Simulation summary

PBEsol predicts that CeIrAl₄Ga₂ in P4/mmm, #123 (at 3 GPa) has a density of states N(E) averaged over approximately EF ± 0.2 eV of 0.843 states/eV per atom.
PBEsol predicts that Co₈PtIr in P3m1, #156 has a density of states N(E) averaged over approximately EF ± 0.2 eV of 0.926 states/eV per atom, a spin polarization near EF of -38.47 % and a max. atomic spin moment ms of 1.759 Bohr magnetons.
LDA gives Ti₂Sn in P6₃/mmc, #194 ((10-10) biaxial strain, ε = +1.2%) a density of states N(E) averaged over approximately EF ± 0.2 eV of 0.602 states/eV per atom, a strain-induced change in total energy of 3.650 meV atom⁻¹ and an average in-plane stress (tensile positive) of 2.690 GPa.
TM predicts that NaAlAs in C2/m (on the lattice of NaInAs) has a density of states N(E) averaged over approximately EF ± 0.2 eV of 0.050 states/eV per atom.
PBEsol+SOC predicts that CrNi₆Sb in P4/mmm, #123 has a density of states N(E) averaged over approximately EF ± 0.2 eV of 1.041 states/eV per atom, a max. atomic spin moment ms of 2.098 Bohr magnetons and a magnitude of the largest atomic orbital magnetic moment of 0.018 Bohr magnetons.
PBEsol gives Nb₃Au in P4/nmm, #129 a density of states N(E) averaged over approximately EF ± 0.2 eV of 0.866 states/eV per atom.
r²SCAN+rVV10 predicts that L12 VRh₃ ((001) biaxial strain, ε∥ = +1.6%, ε⊥ = 0) (remark: doubtful: the average over energy may be far from the value at the Fermi level itself, and can even change the other way) has a density of states N(E) averaged over approximately EF ± 0.2 eV of 0.577 states/eV per atom.
PBEsol+SOC predicts that Cr₃Sn in Pm-3n, #223 has a density of states N(E) averaged over approximately EF ± 0.2 eV of 0.982 states/eV per atom.
HISS gives Pd6Cd in R-3 (on the lattice of Pd6In) a density of states N(E) averaged over approximately EF ± 0.2 eV of 0.700 states/eV per atom.
HISS gives Al3PBi2 in P4/mmm a density of states N(E) averaged over approximately EF ± 0.2 eV of 0.348 states/eV per atom.
LDA gives ordered In₀.₂₅Al₀.₇₅P in Fmmm, #69 (at the lattice parameters of InAl₃As₄) a density of states N(E) averaged over approximately EF ± 0.2 eV of 0.506 states/eV per atom.
vdW-DF-cx predicts that MoPt3 in P63/mmc (on the lattice of MoNi3) has a density of states N(E) averaged over approximately EF ± 0.2 eV of 0.631 states/eV per atom.